Computed values

[GGA-PBEsol] niobium (Nb): density of states within about 0.2 eV of the Fermi level = 1.488 states/eV per atom, mean Fermi velocity = 5.718 10⁵ m/s
[PBE+D3(BJ)] LaGaAs (#119), (100)-plane biaxial strain: -3%: density of states within about 0.2 eV of the Fermi level = 0.318 states/eV per atom, energy relative to the unstrained cell = 12.16 meV/atom, mean in-plane stress, positive in tension = -2.825 GPa
[r²SCAN] rock-salt hafnium nitride: density of states within about 0.2 eV of the Fermi level = 0.296 states/eV per atom, mean Fermi velocity = 11.13 10⁵ m/s
[DFT-LDA] D023 zirconium trialuminide: density of states within about 0.2 eV of the Fermi level = 0.273 states/eV per atom
[GGA-PBEsol] germanium (Ge) (#206): density of states within about 0.2 eV of the Fermi level = 0.199 states/eV per atom, energy relative to the diamond structure = 109.2 meV/atom
[rSCAN] Fe3In (#221): density of states within about 0.2 eV of the Fermi level = 0.574 states/eV per atom, mean Fermi velocity = 3.879 10⁵ m/s, spin polarisation near the Fermi level = -36.92 %, largest spin moment on one atom = 2.694 μB
[r²SCAN] Hf3Ge2 (#127), [110] axis strained uniaxially by +1.2%: density of states within about 0.2 eV of the Fermi level = 0.602 states/eV per atom, energy relative to the unstrained cell = 1.637 meV/atom, uniaxial stress, positive in tension = 2.357 GPa
[r²SCAN] CoNi3Ge2Si2 (Pm): density of states within about 0.2 eV of the Fermi level = 0.285 states/eV per atom
[revPBE] La2TiFeO6 (#123): density of states within about 0.2 eV of the Fermi level = 0.380 states/eV per atom, spin polarisation near the Fermi level = -59.13 %, largest spin moment on one atom = 1.771 μB
[DFT-LDA] SiSn (R3m): density of states within about 0.2 eV of the Fermi level = 0.102 states/eV per atom
[DFT-LDA] Co5Cu (#187), (0001)-plane biaxial strain: -3%: density of states within about 0.2 eV of the Fermi level = 0.903 states/eV per atom, spin polarisation near the Fermi level = -57.14 %, largest spin moment on one atom = 1.557 μB
[GGA-PBEsol] MgLi (#166): density of states within about 0.2 eV of the Fermi level = 0.408 states/eV per atom, mean Fermi velocity = 8.689 10⁵ m/s
[r²SCAN+D3(BJ)] CuPt-type Ga2AsSb: density of states within about 0.2 eV of the Fermi level = 0.011 states/eV per atom
[GGA-PBE] L12 LiAl3: density of states within about 0.2 eV of the Fermi level = 0.325 states/eV per atom, mean Fermi velocity = 11.55 10⁵ m/s
[r²SCAN] Ir2PtNiAl4 (#6): density of states within about 0.2 eV of the Fermi level = 0.435 states/eV per atom
[vdW-DF-cx] Sr2TiNbO6 (P4/mmm): density of states within about 0.2 eV of the Fermi level = 0.191 states/eV per atom
[r²SCAN] Co4HfZrSi4 (#12), (010)-plane biaxial strain: +2%: density of states within about 0.2 eV of the Fermi level = 0.433 states/eV per atom, energy relative to the unstrained cell = 12.11 meV/atom, mean in-plane stress, positive in tension = 7.093 GPa
[GGA-PBEsol] Ni3Sn2Sb2 (#12), (100)-plane biaxial strain: +1%: density of states within about 0.2 eV of the Fermi level = 0.429 states/eV per atom, energy relative to the unstrained cell = 1.837 meV/atom, mean in-plane stress, positive in tension = 1.668 GPa
[PW91] Pt6GeSi2 (#189), (0001)-plane biaxial strain: -2%: density of states within about 0.2 eV of the Fermi level = 0.238 states/eV per atom
[vdW-DF] Nb2CSi (#59): density of states within about 0.2 eV of the Fermi level = 0.595 states/eV per atom
[vdW-DF-cx] Cd3ZnO4 (#25) (remark: doubtful): density of states within about 0.2 eV of the Fermi level = 0.024 states/eV per atom
[GGA-PBEsol] NbW2TaSi5 (#8): density of states within about 0.2 eV of the Fermi level = 0.395 states/eV per atom
[vdW-DF] In2AsBi (P-4m2), on the lattice of In2AsSb: density of states within about 0.2 eV of the Fermi level = 0.468 states/eV per atom, mean Fermi velocity = 8.980 10⁵ m/s
[WC] V2MoRu (#225), under 6 GPa: density of states within about 0.2 eV of the Fermi level = 0.531 states/eV per atom
[DFT-LDA] HfTiC2 (#59): density of states within about 0.2 eV of the Fermi level = 0.150 states/eV per atom
[GGA-PBEsol] Ru2Ni (#129), (100)-plane biaxial strain: -1%: density of states within about 0.2 eV of the Fermi level = 1.243 states/eV per atom, energy relative to the unstrained cell = 4.891 meV/atom, mean in-plane stress, positive in tension = -6.057 GPa
[r²SCAN+rVV10] MoReS4 (#187): density of states within about 0.2 eV of the Fermi level = 0.546 states/eV per atom
[DFT-LDA] Nb5CN4 (#166), under 6 GPa: density of states within about 0.2 eV of the Fermi level = 0.419 states/eV per atom
[DFT-LDA] Zr3Si2 (P4/mbm), on the lattice of La3Si2: density of states within about 0.2 eV of the Fermi level = 1.153 states/eV per atom
[GGA-PBEsol] alpha-tantalum hemicarbide, under 10 GPa: density of states within about 0.2 eV of the Fermi level = 0.233 states/eV per atom
[GGA-PBEsol] HfNb2N3 (#164), lattice fixed to that of TiNb2N3: density of states within about 0.2 eV of the Fermi level = 0.388 states/eV per atom
[DFT-LDA] SnVGe2 (#115), lattice fixed to that of SnSiGe2: density of states within about 0.2 eV of the Fermi level = 0.782 states/eV per atom, mean Fermi velocity = 2.463 10⁵ m/s, spin polarisation near the Fermi level = 56.99 %, largest spin moment on one atom = 0.719 μB